transition-state theory on HSE06-D3(BJ)//r2SCAN+rVV10 predicts that MoCl5 adsorbed on a full inhibitor layer of butanoic acid (bound by nPrCOOH + NH2* → C4H7O2* + NH3; 4.3 per nm²), less one molecule per cell, on a-Si3N4 with an areal density of 4.3 per nm² for NH2 and 4.3 per nm² for NH (1.16 nm² cell) (remark: not checked against measurements; one patch of a glass that a learned potential made; the slab has a lower form; with estimated vibrations) has an Arrhenius activation energy of molecular desorption at 400 °C of 0.94 eV, a log10 of the molecular desorption rate constant in s⁻¹ at 250 °C of 10.0 and a log10 of the molecular desorption rate constant in s⁻¹ at 400 °C of 12.0. transition-state theory on ωB97M-V//r2SCAN+rVV10 predicts that acetylacetone (enol) adsorbed on AlN(0001), with NH2 on three in four of the top Al atoms and NH3 on the rest (1.00 nm² cell) (remark: not checked against measurements; the polar slab has an unscreened field) has an Arrhenius activation energy of molecular desorption at 250 °C of 0.58 eV, a log10 of the molecular desorption rate constant in s⁻¹ at 150 °C of 9.9, a log10 of the molecular desorption rate constant in s⁻¹ at 250 °C of 11.3, a log10 of the molecular desorption rate constant in s⁻¹ at 350 °C of 12.1 and a log10 of the molecular desorption rate constant in s⁻¹ at 450 °C of 12.8. transition-state theory on r2SCAN+rVV10 gives tricarbonyl(cycloheptatriene)molybdenum adsorbed on a full inhibitor layer of aniline (bound by aniline → C6H6N* + ½ H2; 2.6 per nm²), less one molecule per cell, on bare Mo(110) (1.54 nm² cell) (remark: not checked against measurements; the adsorbed molecule has taken so much charge that it has all but reacted; with estimated vibrations) an Arrhenius activation energy of molecular desorption at 250 °C of 5.43 eV, a base-10 logarithm of the Arrhenius A factor for non-dissociative desorption in s⁻¹ at 250 °C of 21.3, a log10 of the molecular desorption rate constant in s⁻¹ at 150 °C of -43.4, a log10 of the molecular desorption rate constant in s⁻¹ at 250 °C of -31.0 and a log10 of the molecular desorption rate constant in s⁻¹ at 350 °C of -22.6. transition-state theory on ωB97M-V//r2SCAN+rVV10 predicts that MoO2Cl2 adsorbed on a full inhibitor layer of methanesulfonic acid (bound by MeSO3H + OH* → CH3SO3* + H2O; 3.6 per nm²), less one molecule per cell, on a-Al2O3 with an OH site density of 7.2 sites/nm² (1.11 nm² cell) (remark: not checked against measurements; one patch of a glass that a learned potential made; the slab has a lower form; with estimated vibrations) has an Arrhenius activation energy of molecular desorption at 400 °C of 1.22 eV, a log10 of the molecular desorption rate constant in s⁻¹ at 250 °C of 5.8, a log10 of the molecular desorption rate constant in s⁻¹ at 400 °C of 8.4 and a log10 of the molecular desorption rate constant in s⁻¹ at 550 °C of 10.1. transition-state theory on rev-vdW-DF2//r2SCAN+rVV10 gives SiHCl3 adsorbed on methylated amorphous SiO2 with 2.8 Si-CH3/nm² and 1.4 OH/nm² (model of SiOCH) (1.45 nm² cell) (remark: not checked against measurements; one patch of a glass that a learned potential made; the slab may have a lower form) an Arrhenius activation energy of molecular desorption at 250 °C of 0.35 eV, a log10 of the molecular desorption rate constant in s⁻¹ at 150 °C of 11.7, a log10 of the molecular desorption rate constant in s⁻¹ at 250 °C of 12.6 and a log10 of the molecular desorption rate constant in s⁻¹ at 350 °C of 13.1. transition-state theory on rev-vdW-DF2//r2SCAN+rVV10 gives tetrakis(dimethylamido)molybdenum adsorbed on a full inhibitor layer of bis(dimethylamino)dimethylsilane (bound by SiMe2(NMe2)2 → SiC4H12N* + C2H6N*; 1.1 per nm²), less one molecule per cell, on TiN (100), bare (1.78 nm² cell) (remark: not checked against measurements; with estimated vibrations) an Arrhenius activation energy of molecular desorption at 250 °C of 2.55 eV, a log10 of the molecular desorption rate constant in s⁻¹ at 150 °C of -6.6, a log10 of the molecular desorption rate constant in s⁻¹ at 250 °C of -0.8 and a log10 of the molecular desorption rate constant in s⁻¹ at 350 °C of 3.1. transition-state theory on optB88-vdW//r2SCAN+rVV10 predicts that tetrakis(tert-butoxo)hafnium adsorbed on a full inhibitor layer of 3-hexyne (bound by hexyne → C6H9* + ½ H2; 2.7 per nm²), less one molecule per cell, on clean Cu(111) surface (1.48 nm² cell) (remark: not checked against measurements; with estimated vibrations) has an Arrhenius activation energy of molecular desorption at 250 °C of 1.26 eV, a log10 of the molecular desorption rate constant in s⁻¹ at 150 °C of 5.9, a log10 of the molecular desorption rate constant in s⁻¹ at 250 °C of 8.7 and a log10 of the molecular desorption rate constant in s⁻¹ at 350 °C of 10.7. transition-state theory on HSE06-D3(BJ)//r2SCAN+rVV10 predicts that tricarbonyl(trimethylenemethane)ruthenium adsorbed on a full inhibitor layer of butanethiol (bound by BuSH + OH* → C4H9S* + H2O; 3.0 per nm²), less one molecule per cell, on hydroxylated m-ZrO2(-111) with 4.5 bridging OH/nm² (1.33 nm² cell) (remark: not checked against measurements; with estimated vibrations) has an Arrhenius activation energy of molecular desorption at 250 °C of 1.00 eV, a log10 of the molecular desorption rate constant in s⁻¹ at 150 °C of 6.1, a log10 of the molecular desorption rate constant in s⁻¹ at 250 °C of 8.4 and a log10 of the molecular desorption rate constant in s⁻¹ at 350 °C of 9.9. transition-state theory on r2SCAN+rVV10 predicts that bis(cyclopentadienyl)ruthenium adsorbed on amorphous TiO2 with 4.1 OH per nm² (1.46 nm² cell) (remark: not checked against measurements; one patch of a glass that a learned potential made) has an Arrhenius activation energy of molecular desorption at 250 °C of 0.94 eV, a base-10 logarithm of the Arrhenius A factor for non-dissociative desorption in s⁻¹ at 250 °C of 16.4, a log10 of the molecular desorption rate constant in s⁻¹ at 150 °C of 5.2, a log10 of the molecular desorption rate constant in s⁻¹ at 250 °C of 7.4, a log10 of the molecular desorption rate constant in s⁻¹ at 350 °C of 8.8 and a log10 of the molecular desorption rate constant in s⁻¹ at 450 °C of 9.8. transition-state theory on rev-vdW-DF2//r2SCAN+rVV10 gives MoO2Cl2 adsorbed on a full inhibitor layer of pyridine (bound by pyridine → C5H4N* + ½ H2; 4.7 per nm²), less one molecule per cell, on clean W(110) surface (1.48 nm² cell) (remark: not checked against measurements; it binds more strongly between the inhibitors; the adsorbed precursor has a lower state, perhaps behind a barrier; the inhibitors move aside, over an unknown barrier; with estimated vibrations) an Arrhenius activation energy of molecular desorption at 400 °C of 2.14 eV, a log10 of the molecular desorption rate constant in s⁻¹ at 250 °C of -2.7, a log10 of the molecular desorption rate constant in s⁻¹ at 400 °C of 1.9 and a log10 of the molecular desorption rate constant in s⁻¹ at 550 °C of 4.9. transition-state theory on optB88-vdW//r2SCAN+rVV10 predicts that HfCl4 adsorbed on a full inhibitor layer of aniline (bound by aniline → C6H6N* + ½ H2; 1.9 per nm²) on bare Ru(0001) (1.57 nm² cell) (remark: not checked against measurements; with estimated vibrations) has an Arrhenius activation energy of molecular desorption at 250 °C of 2.74 eV, a log10 of the molecular desorption rate constant in s⁻¹ at 150 °C of -15.0, a log10 of the molecular desorption rate constant in s⁻¹ at 250 °C of -8.8 and a log10 of the molecular desorption rate constant in s⁻¹ at 350 °C of -4.6. transition-state theory on rev-vdW-DF2//r2SCAN+rVV10 gives (cyclopentadienyl)trimethoxohafnium adsorbed on a full inhibitor layer of bis(dimethylamino)dimethylsilane (bound by SiMe2(NMe2)2 + H* → SiC4H12N* + C2H7N; 1.7 per nm²) on a-HfO2 with an OH site density of 6.7 sites/nm² (1.19 nm² cell) (remark: not checked against measurements; one patch of a glass that a learned potential made; with estimated vibrations) an Arrhenius activation energy of molecular desorption at 250 °C of 0.58 eV, a log10 of the molecular desorption rate constant in s⁻¹ at 150 °C of 11.4 and a log10 of the molecular desorption rate constant in s⁻¹ at 250 °C of 12.7.